At the r²SCAN level, tetragonal Ni2LaGeAs (space group P4/nmm) shows a spectral position of the reflectivity minimum of 670 nm and a reflectance R(λ_dip) of 42 %.
According to r²SCAN+rVV10, triclinic C24H40CoN2Si2 (space group P-1) has an electron DOS mass mde of 9.4 m₀, a NC (300 K) of 7.3e+20 per cm³, a spacing of the two lowest conduction bands in the spin channel of the CBM of 1.52 eV, a separation between the spin-up and spin-down conduction band minima of 0.54 eV, a mh of 41 m₀ and a mh* (DOS) of 8.7 m₀.